We ran HSE06 on a substitutional iridium impurity at the hafnium site in m-HfO2 (charge +2, spin 3/2, about C1 symmetry, nucleus: Hf with 7 O at 2.02 to 2.40 Å, 3.39 Å from the atom with the most spin) (remark: the ground state is unsure) and found that its net spin on the atom (in its Voronoi cell) is 0.003 electrons, its net p spin on the atom (in its PAW sphere) is 0.001 electrons and its net d spin on the atom (in its PAW sphere) is 0.001 electrons.

When a substitutional cadmium impurity at the gallium site complexed with a substitutional iron impurity at the gallium site in α-GaN (charge 0, spin 2, about C1 symmetry, nucleus: Fe with 4 N at 1.85 to 1.96 Å, part of the defect and with the most spin) is calculated with r2SCAN on HSE06 geometries, the net spin on the atom (in its Voronoi cell) is 3.530 electrons.